We ran PET-MAD-S 1.6 (machine-learned potential) on YIn$_2$AlSb$_4$ in #139 and found that its Hill shear modulus is 20.71 GPa, its Young's modulus (Voigt–Reuss–Hill average) is 55.74 GPa, its elastic tensor component C$_{11}$ is 124.0 GPa, its elastic tensor component C$_{12}$ is 25.48 GPa, its elastic tensor component C$_{13}$ is 30.04 GPa and its elastic tensor component C$_{33}$ is 123.3 GPa.
When CrCo$_5$ in #65 is calculated with MACE-MPA-0 (machine-learned potential), the Hill shear modulus is 114.7 GPa, the Young's modulus (Voigt–Reuss–Hill average) is 289.2 GPa, the Poisson's ratio (Hill) is 0.261, the longitudinal sound velocity v$_l$ (polycrystalline) is 6.332 km/s, the v$_t$ (polycrystal) is 3.600 km/s and the Debye characteristic temperature from elastic data is 538.3 K.
We ran MACE-MPA-0 (machine-learned potential) on VTi$_2$Si$_2$C$_5$ in #156 (fixed NbTi$_2$Si$_2$C$_5$ cell) and found that its Hill shear modulus is 68.44 GPa, its Young's modulus (Voigt–Reuss–Hill average) is 174.5 GPa, its elastic tensor component C$_{11}$ is 268.3 GPa, its elastic tensor component C$_{12}$ is 103.8 GPa, its elastic tensor component C$_{13}$ is 64.01 GPa and its elastic tensor component C$_{33}$ is 189.8 GPa.
When CuCoSe$_2$ in #115 is calculated with r²SCAN+rVV10 (remark: not the ground state; doubtful), the Hill shear modulus is 17.40 GPa, the Young's modulus (Voigt–Reuss–Hill average) is 43.26 GPa, the elastic tensor component C$_{11}$ is 69.71 GPa, the elastic tensor component C$_{12}$ is 20.59 GPa, the elastic tensor component C$_{13}$ is 14.55 GPa and the elastic tensor component C$_{33}$ is 32.80 GPa.
We ran MACE-MPA-0 (machine-learned potential) on MoNi$_9$As$_2$ in #123 and found that its Hill shear modulus is 59.18 GPa, its Young's modulus (Voigt–Reuss–Hill average) is 159.8 GPa, its elastic tensor component C$_{11}$ is 245.3 GPa, its elastic tensor component C$_{12}$ is 149.0 GPa, its elastic tensor component C$_{13}$ is 142.4 GPa and its elastic tensor component C$_{33}$ is 245.9 GPa.
When ordered Sc$_{0.25}$In$_{0.75}$N in #221 is calculated with DFT (LDA), the Hill shear modulus is 114.2 GPa, the Young's modulus (Voigt–Reuss–Hill average) is 288.0 GPa, the elastic tensor component C$_{11}$ is 323.2 GPa, the elastic tensor component C$_{12}$ is 139.6 GPa and the elastic tensor component C$_{44}$ is 132.2 GPa.
We ran MACE-MPA-0 (machine-learned potential) on Ru$_3$Co$_3$Ni in #107 and found that its Hill shear modulus is 123.5 GPa, its Young's modulus (Voigt–Reuss–Hill average) is 314.6 GPa, its Poisson's ratio (Hill) is 0.273, its longitudinal sound velocity v$_l$ (polycrystalline) is 6.178 km/s, its v$_t$ (polycrystal) is 3.452 km/s and its Debye characteristic temperature from elastic data is 495.3 K.
We ran SevenNet-l3i5 (machine-learned potential) on Be2HgSSe2 in Cmc21 and found that its Hill shear modulus is 29.44 GPa, its Young's modulus (Voigt–Reuss–Hill average) is 77.00 GPa, its Poisson's ratio (Hill) is 0.308, its longitudinal sound velocity v$_l$ (polycrystalline) is 4.315 km/s, its v$_t$ (polycrystal) is 2.274 km/s and its Debye characteristic temperature from elastic data is 279.5 K.
When Ga$_5$SiTe$_4$ in #87 is calculated with PET-OMat-S (machine-learned potential), the Hill shear modulus is 15.63 GPa, the Young's modulus (Voigt–Reuss–Hill average) is 38.47 GPa, the elastic tensor component C$_{11}$ is 33.66 GPa, the elastic tensor component C$_{12}$ is 12.93 GPa, the elastic tensor component C$_{13}$ is 16.77 GPa and the elastic tensor component C$_{33}$ is 65.75 GPa.
When CoRhAl in #156 is calculated with DFT (r2SCAN) (remark: doubtful), the Hill shear modulus is 90.81 GPa, the Young's modulus (Voigt–Reuss–Hill average) is 228.8 GPa, the elastic tensor component C$_{11}$ is 285.6 GPa, the elastic tensor component C$_{12}$ is 104.3 GPa, the elastic tensor component C$_{13}$ is 79.77 GPa and the elastic tensor component C$_{33}$ is 329.2 GPa.
When ZrV$_2$C$_2$ in #71 is calculated with PET-MAD-S 1.6 (machine-learned potential), the Hill shear modulus is 105.1 GPa, the Young's modulus (Voigt–Reuss–Hill average) is 263.1 GPa, the Poisson's ratio (Hill) is 0.252, the longitudinal sound velocity v$_l$ (polycrystalline) is 7.424 km/s, the v$_t$ (polycrystal) is 4.275 km/s and the Debye characteristic temperature from elastic data is 608.3 K.
When BaMnO3 in P-3m1 is calculated with SevenNet-0 (machine-learned potential) (remark: not the ground state), the Hill shear modulus is 27.83 GPa, the Young's modulus (Voigt–Reuss–Hill average) is 76.62 GPa, the elastic tensor component C$_{11}$ is 165.5 GPa, the elastic tensor component C$_{12}$ is 92.23 GPa, the elastic tensor component C$_{13}$ is 52.63 GPa and the elastic tensor component C$_{33}$ is 207.5 GPa.